Calculations on Bi3Ba5F (Pnma) with r2SCAN+rVV10 yield a shear modulus of 17 GPa and a Young's modulus of 43 GPa.
Calculations on ZnGa2GeN4 (I-42m) with strained cells' levels (r2SCAN, without spin-orbit coupling) yield a deformation potential E_def of the valence band of 1.3 eV.
With vdW-DF-cx, we obtain for InBiS (C2/m) a mass per unit volume of 6.94 g/cm3 and a formation energy ΔEcp relative to the most competing phases of 57 meV per atom.
With r²SCAN, we obtain for Fe11CrSi4 (P4mm) (remark: the magnetic order is undecided) a maximum local magnetic moment of 2.80 μ_B, a magnetic polarization J of 0.00 T, a spin polarization ratio at the Fermi energy (absolute value) of 0.00 % and a ferromagnetic stabilization energy relative to the lowest competing magnetic order of -9.9 meV per magnetic atom.
Experiment gives GaP (F-43m) a cohesive energy of 3.56 eV per atom. Experiment gives GaP (cubic -43m, F-43m) a density of 4130 kg/m³. With r2SCAN+rVV10, we obtain for 2H-gallium(III) phosphide a mass per unit volume of 4.16 g/cm3, a formation energy ΔEcp relative to the most competing phases of 10 meV per atom and a cohesive energy (E_coh) of 3.79 eV per atom.
In the lab, Ge2Se3 (amorphous) shows a shear modulus of 8.86 GPa (glass, listed for glass transition range). With r²SCAN, we obtain for Ge2Se3 (R-3m) a shear modulus of 11 GPa and a Young's modulus of 28 GPa.
Calculations on MgIn2F8 (C2/m) with r2SCAN+rVV10 yield a formation energy per atom of -3.12 eV per atom.
With HSE, we obtain for In3GaO6 (R3) a computed energy band gap of 3.01 eV.
Calculations on the (110) PbSi3 surface (P-4m2) with r²SCAN yield a specific surface energy of 0.81 J m⁻².
With r²SCAN, we obtain for a (102)-oriented surface of Nb2C (niobium subcarbide) (Pbcn) a work function of 4.39 eV.
Calculations on Sn2BeMgAs4 (I-4) with an independent-particle absorption spectrum (r2SCAN+rVV10, shifted to G0W0's gap) yield a photon energy at α = 1 × 10⁴ cm⁻¹ of 1.48 eV, a zero-frequency birefringence at the independent-particle level of 0.048, a polarization-dependent absorption edge shift of 0.10 eV, an independent-particle refractive index in the long-wavelength limit of 3.20, an ion-clamped dielectric constant within the independent-particle approximation (IPA) of 10.23 and a computed optical absorption edge minus bandgap of 0.07 eV.
Measurements on AgInTe2 (I-42d) find a smallest direct gap of 1.12 eV (300 K, absorption). With HSE, we obtain for AgInTe2 (silver indium ditelluride) (I-42d) a computed direct gap Eg^dir of 0.98 eV.
With r²SCAN, we obtain for the (001) surface of V5C2 (P-1) a specific surface energy of 3.05 J m⁻².
With r²SCAN, we obtain for Nb2Mg3O8 (C2/m) a mass per unit volume of 4.19 g/cm3, a formation energy ΔEcp relative to the most competing phases of 47 meV per atom and a cohesive energy (E_coh) of 6.08 eV per atom.
Calculations on braunite Mn7SiO12 with r2SCAN+U, quasi-harmonic to first order yield a mean linear thermal expansivity α (r2SCAN+U, T = 300 K) of 7.7 ×10⁻⁶ K⁻¹, a mean linear thermal expansion coefficient from 300 to 1000 K calculated with r2SCAN+U of 9.2 ×10⁻⁶ K⁻¹, a r2SCAN+U Grüneisen parameter γ at room temperature of 1.41 and a product of volumetric thermal expansion coefficient and isothermal bulk modulus at room temperature (r2SCAN+U) of 4.10 MPa/K.
With r2SCAN+rVV10, we obtain for a (103)-oriented surface of In6S7 (hexaindium heptasulfide) (P2_1/m) a specific surface energy of 0.53 J m⁻².
With r²SCAN, we obtain for Sn2Mg5Ba (P4/mmm) an average volume per atom of 28.6 Å³/atom.
With r2SCAN+DMFT at 600 K with a fixed double counting, we obtain for LaFe4Al8 (I4/mmm) a relative change in resistivity for a tenfold reduction in the assumed scattering rate of 19 % and an electronic contribution to the thermal conductivity of the paramagnetic phase at 600 K (DMFT) of 11.9 W m⁻¹ K⁻¹.
Calculations on CdMg2Te3 (Cc) with Boltzmann equation in r2SCAN yield a κph anisotropy (most conductive over least conductive direction) at room temperature in r2SCAN of 1.17, a κ_lat along the lowest-conductivity axis (T = 300 K, r²SCAN) of 4.75 W m⁻¹ K⁻¹, a mean relative phonon linewidth at room temperature (r2SCAN) of 1.1 % and a BTE-calculated mean phonon thermal conductivity κph at room temperature using the r²SCAN functional of 5.03 W m⁻¹ K⁻¹.
Calculations on YAuO2 (P63/mmc) with r²SCAN yield a shear modulus of 28 GPa and a Young's modulus of 78 GPa.
With r2SCAN+rVV10, we obtain for the (010) surface of Mg3Se2S (Cc) a VBM depth below vacuum of 6.41 eV.
Calculations on the (10-1) NiMg2CaGe3 surface (C2/m) (no spin) with r²SCAN yield a work function of 3.32 eV.
With r2SCANh, of the electrons alone, at long wavelengths, we obtain for ZnBeSi2P4 (I-4) a birefringence magnitude of 0.024 and a refr. index of 2.944.
Calculations on the (10-1) β-dibarium titanate surface with r2SCAN+rVV10 yield a specific surface energy of 0.84 J m⁻².